Computed values

Calculations on gold at the indium position in bixbyite In2O3 [Ia-3] (charge +1, spin 1/2, on the In site with 6 O at a mean 2.18 Å, about Ci symmetry, nucleus: In with 6 O at 2.12 to 2.27 Å, 3.35 Å from the atom with the most spin, mean of 2 alike) with DD-PBE0 on HSE06 geometries (remark: this charge is never the stable one) yield a quadrupolar coupling constant CQ of ¹¹⁵In of 148 MHz and a net unpaired spin inside the atomic Voronoi polyhedron of 0.000 electrons.